We ran r2SCAN meta-GGA on FeCo3Ge4 in R3 and found that its D_calc is 8.82 g/cm³, its energy relative to competing phases is 134 meV per atom, its E_coh per atom is 4.29 eV per atom and its density of states at the Fermi level is 0.20 per eV per atom.

We ran r2SCAN meta-GGA on ordered Mg2.5Zn1.5Ta2O9 in No. 143 and found that its D_calc is 6.79 g/cm³, its energy relative to competing phases is 17 meV per atom and its E_coh per atom is 6.00 eV per atom.

We ran HSE06 hybrid DFT on Mg38GeO40 in No. 6 and found that its D_calc is 3.67 g/cm³ and its energy relative to competing phases is 18 meV per atom.

We ran r2SCAN meta-GGA on Ca6ZrO8 in No. 36 and found that its D_calc is 3.68 g/cm³, its energy relative to competing phases is 68 meV per atom and its E_coh per atom is 6.01 eV per atom.